First-principles data

Q: What does r2SCAN give for FeMn5 [Cmmm, No. 65]?
A: The energy of the cheapest swap of two unlike atoms is 0.30 eV.

Task: estimate the the study of a defect (r2SCAN, against HSE06's band edges) result for chromium at the aluminum position in Al3YN4 [Cm, No. 8].
Answer: defect's formation energy in mid-gap, under the growth that favours it 0.68 eV

Task: estimate the r2SCAN+rVV10 result for BiAuSb [C2, No. 5].
Answer: formation energy 0.02 eV per atom

Q: What does the study of adsorption in HSE06 (starting from r2SCAN+rVV10's structures) give for the ordered Ge0.5Si0.5S2 (110) surface [I-4, No. 82]?
A: The adsorption energy of CO by HSE06 is -0.18 eV.

Q: What does r2SCAN give for the Sn2Pt3 (001) surface [Pnma, No. 62]?
A: The surface energy is 0.89 J/m².

Q: What does r2SCAN give for In2La3 [Immm, No. 71]?
A: The bulk modulus is 44 GPa.

Q: What does r2SCAN+rVV10 give for PrTh3As4 [Cmmm] (remark: 4f moments left out)?
A: The net magnetic moment is 0.00 μB per atom.

Q: What does DD-r2SCANH with spin-orbit coupling give for GaCd2CuTe4 [I-4, No. 82]?
A: The excess of the least direct gap over the band gap by DD-r2SCANH is 0.00 eV.